[MACE-MPA-0+D3(BJ) (machine-learned potential)] In4Se3S (#6), isolated sheet, N = 2 layers: energy of cleavage = 0.29 J/m2
[r²SCAN] NbFeLaBaO6 (#82), S_{O} center (6-fold site), 1 out of 24 (remark: doubtful: the reference from which the result counts may be unsound): substitution energy E_sub = 3.07 eV
[r²SCAN] SnCoTi (#194), (10-10) facet, t_film = 11.4 Å: calculated band-gap energy = 0.00 eV
[HSE06] SrRhZn (P4/nmm), (100) surface, 4.5 Å film: calculated band-gap energy = 0.00 eV
[HSE06] W2SeTe3 (P21/m), sheet, 2 layers: VBM depth below vacuum = 4.83 eV
[PET-OMat-S (machine-learned potential)] Co2AlGe2 (P-3m1): VRH shear modulus G = 65.81 GPa, isotropic Young's modulus in the Voigt–Reuss–Hill (VRH) scheme = 170.8 GPa, C11 = 212.3 GPa, C12 = 84.48 GPa, C13 = 93.17 GPa, C33 = 326.7 GPa
[N12-SX] TeP2O6F2 (#147): calculated direct gap E_g,dir = 5.369 eV, orientationally averaged effective hole mass (harmonic average) = 2.894 m₀
[HSE06] Ru2PtNiAl4 (R-3m), (11-20) surface, 10.5 Å film (remark: doubtful: it includes the strain energy of another functional's geometry): surface energy = 2.02 J/m2